First-principles data

DFT-HSE06 predicts that an adatom of Cu on free-standing monolayer 1T-PtSe2 (remark: such sites, shapes and spins missed their lab check) has a net spin magnetic moment (q = +1) of 0.0 μ_B, a shortest Cu–Se interatomic distance at charge +1 of 2.46 Å, an out-of-plane height of Cu above the monolayer's outer atomic plane in the +1 charge state of 1.29 Å, a Bader charge of the Cu atom in charge state +1 of 0.50 e, a net spin magnetic moment (q = 0) of 1 μ_B and a shortest Cu–Se interatomic distance at charge 0 of 2.30 Å.